r2SCAN run on amorphous hafnium lutetium oxide (Hf0.79Lu0.21O1.895) (remark: a learned potential made the glass) finished: low-frequency dielectric constant = 17.6
r2SCAN run on amorphous zinc gallium aluminum oxide (Ga/(Zn+Ga+Al) = 0.26, Al/(Zn+Ga+Al) = 0.14) (remark: a learned potential made the glass) finished: low-frequency dielectric constant = 11.2
r2SCAN run on amorphous zinc germanium tungsten gallium oxide (Ge/(Zn+Ge+W+Ga) = 0.23, W/(Zn+Ge+W+Ga) = 0.2, Ga/(Zn+Ge+W+Ga) = 0.06) (remark: a learned potential made the glass) finished: low-frequency dielectric constant = 10.7
r2SCAN run on amorphous B50Si50 oxynitride with 50% N (remark: a learned potential made the glass) finished: low-frequency dielectric constant = 5.26
r2SCAN run on amorphous lanthanum niobium zirconium oxide (Nb/(La+Nb+Zr) = 0.38, Zr/(La+Nb+Zr) = 0.12) (remark: a learned potential made the glass) finished: low-frequency dielectric constant = 21.9
r2SCAN run on a-SiYAlBON (16.8 at.% Si, 10.2 at.% Y, 9.4 at.% Al, 2.7 at.% B, 48.7 at.% O and 12.2 at.% N) (remark: a learned potential made the glass) finished: low-frequency dielectric constant = 9.36
r2SCAN run on a-Se-S-Ge (29 at.% S and 11 at.% Ge, balance Se) (remark: a learned potential made the glass) finished: low-frequency dielectric constant = 6.62
r2SCAN run on amorphous Hf59Ti24Ta17 oxide (remark: a learned potential made the glass) finished: low-frequency dielectric constant = 20.5
r2SCAN run on a-SiAlON (20.5 at.% Si, 19 at.% Al, 42.3 at.% O and 18.1 at.% N) (remark: a learned potential made the glass) finished: low-frequency dielectric constant = 7.36
r2SCAN run on amorphous silicon aluminum zirconium oxide (Al/(Si+Al+Zr) = 0.36, Zr/(Si+Al+Zr) = 0.09) (remark: a learned potential made the glass) finished: low-frequency dielectric constant = 6.18